thermal ALD process for MoSi₂ with a MoCl₄ dose, then a Si₂H₆ dose, on Mo/Si-terminated tetragonal MoSi₂(110), doses: 10 Pa for 2 s then 100 Pa for 10 s, with 5 s purges by a mean-field microkinetic model on r2SCAN+rVV10//rev-vdW-DF2 (worse than guessing on published processes) (remark: this model missed its lab check; self-limited growth) -> net Mo loading per cycle at T = 300 °C 1.3 atoms/nm², net Si loading per cycle at T = 300 °C 2.5 atoms/nm²
thermal ALD of Mo on Mo(321) from Mo(C6H6)2, then N2H4, doses: 10 Pa for 2 s then 100 Pa for 10 s, with 5 s purges by a mean-field microkinetic model on RPBE//rev-vdW-DF2 (worse than guessing on published processes) (remark: this model missed its lab check; every site acts as a step edge in the model; the precursor already loosens a ligand as it lands; the model has no sink for the precursor's carbon, so any that stays limits growth; saturation is unsure, as dense layers rebuild the surface; no growth of Mo, with solid Mo2C favoured; that may be false, as this functional puts deposition too far uphill) -> net Mo loading per cycle at T = 400 °C 0.0069 atoms/nm²
thermal ALD, film: Mo₅Si₃, starting surface: Mo₅Si₃(110), Si-terminated, pulse sequence: MoCl₅, Si₃H₈, doses: 10 Pa for 2 s then 100 Pa for 10 s, with 5 s purges by a mean-field microkinetic model on optB88-vdW//rev-vdW-DF2 (worse than guessing on published processes) (remark: this model missed its lab check; some by-products' volatility is assumed; no growth of Mo5Si3; that may be false, as this functional puts deposition too far uphill; the amount may depend on the film's assumed reach) -> net Mo loading per cycle at T = 300 °C 0.00 atoms/nm², net Si loading per cycle at T = 300 °C 0.00 atoms/nm², net Mo loading per cycle at T = 400 °C 0.00 atoms/nm², net Si loading per cycle at T = 400 °C 0.00 atoms/nm²
thermal ALD Mo₂N from MoO₂Cl₂ + H₂ + NH₃ (in that order) on Mo/N-terminated β-Mo₂N(001), doses: 10 Pa for 2 s then 100 Pa for 10 s then 100 Pa for 10 s, with 5 s purges by a mean-field microkinetic model on optB88-vdW//rev-vdW-DF2 (worse than guessing on published processes) (remark: this model missed its lab check; the model lacks some of a nitride's states, so a lack of growth may be false; saturation is unsure, as dense layers rebuild the surface; no growth of Mo2N; that may be false, as this functional puts deposition too far uphill) -> net Mo loading per cycle at T = 100 °C 0.00 atoms/nm², net N loading per cycle at T = 100 °C 0.00 atoms/nm², net Mo loading per cycle at T = 200 °C 0.00 atoms/nm², net N loading per cycle at T = 200 °C 0.00 atoms/nm², net Mo loading per cycle at T = 300 °C 0.0064 atoms/nm², net N loading per cycle at T = 300 °C 0.0064 atoms/nm²